{"formula": "CaMgHgP2", "sg": "P3m1", "case": "temperature: 300", "xc": "Boltzmann equation in PET-MAD, on a structure that the potential relaxed and DFT didn't", "proportion of lattice thermal conductivity due to interband phonon tunnelling at 300 K (Boltzmann transport, machine-learned interatomic potential) [%]": 4.86, "4ph share of the total scattering rate of heat-carrying phonons at 300 K (phonon BTE with an ML potential) [%]": 9.4, "cutoff MFP giving half of the total lattice thermal conductivity at 300 K by the BTE with a machine-learned force field [nm]": 28.1, "κ_L along a at 300 K (MLIP, BTE) [W/(m·K)]": 2.41, "bb component of the lattice thermal conductivity tensor at 300 K (BTE with MLIP force constants) [W/(m·K)]": 2.41, "lattice thermal conductivity along [001] at 300 K obtained by solving the BTE with MLIP force constants [W/(m·K)]": 1.94}
{"formula": "cubic Th3Sb4", "sg": "I-43d", "xc": "DFT (r2SCAN)", "formation energy [eV per atom]": -1.11}
{"formula": "monoclinic MgInAlS4", "sg": "P2/m", "xc": "r2SCAN+rVV10", "atomic volume [Å3/atom]": 22.1}
{"formula": "monoclinic ZrTe3(001) surface", "sg": "P21/m", "xc": "r2SCAN+rVV10", "work function φ [eV]": 5.01}
{"formula": "rhombohedral TlBiHfTiO6", "sg": "R3m", "xc": "DFT (r2SCAN)", "shear modulus μ [GPa]": 39, "Young's modulus E [GPa]": 105}
{"formula": "tetragonal MgAlSiBAs4", "sg": "I-4", "case": "temperature: 300", "xc": "Boltzmann equation in r2SCAN", "isotropic average of the lattice thermal conductivity at 300 K at the r2SCAN level [W/(m·K)]": 35.9, "lowest principal lattice thermal conductivity at 300 K from the phonon Boltzmann equation with r2SCAN force constants [W/(m·K)]": 33.13, "highest-to-lowest directional ratio of lattice thermal conductivity κ_l at 300 K obtained by solving the BTE with r2SCAN force constants": 1.13, "⟨Γ/ω⟩ (phonon BTE, r2SCAN, 300 K) [%]": 0.39, "relative coherence contribution to the lattice thermal conductivity at 300 K (BTE, r2SCAN) [%]": 0.18}
{"formula": "CsRb4SnP3", "sg": "P21/c", "xc": "r2SCAN+rVV10", "shear modulus μ [GPa]": 9, "Young's modulus E [GPa]": 24}
{"formula": "ZnGaAlO4", "sg": "Imma", "xc": "DFT (r2SCAN)", "ρ [g/cc]": 5.42, "formation energy ΔE_cp relative to the most competing phases [meV per atom]": 8, "cohesion energy [eV per atom]": 5.18}
{"formula": "rhombohedral WSi12P6", "sg": "R-3", "xc": "DFT (r2SCAN)", "formation energy [eV per atom]": 0.13}
{"formula": "tetragonal Mg5Ag2P4", "sg": "I-42m", "xc": "hybrid DFT (HSE06)", "computed band gap [eV]": 1.77}
{"formula": "triclinic ordered W0.5Mo0.5O3", "sg": "P-1", "xc": "r2SCAN+U", "atomic volume [Å3/atom]": 13.3}
{"formula": "tetragonal BaAu2SnTe4", "sg": "P-421c", "xc": "hybrid DFT (HSE06)", "computed band gap [eV]": 1.38}
{"formula": "cubic ordered Sn0.5Ge0.5Br4", "sg": "F-43m", "case": "carriers: electrons", "xc": "PBEsol, with the gap widened to HSE06's", "electronic part of the relative permittivity after widening the bandgap to that of HSE06": 3.0, "ε_static (E_g widened to the HSE06 value)": 3.6}
{"formula": "orthorhombic AuInSiTe4", "sg": "P222", "xc": "phonons at Γ and the response to a field (r2SCAN)", "ε_s (AMSET input)": 14.2, "ħω_po [meV]": 12}
{"formula": "monoclinic Pb3BiAuS5", "sg": "Cm", "xc": "rev-vdW-DF2", "atomic volume [Å3/atom]": 26.6}
{"formula": "triclinic ordered Ba0.5Sr1.5ScGaO5", "sg": "P1", "xc": "DFT (r2SCAN)", "ε_∞ (r2SCAN)": 3.73}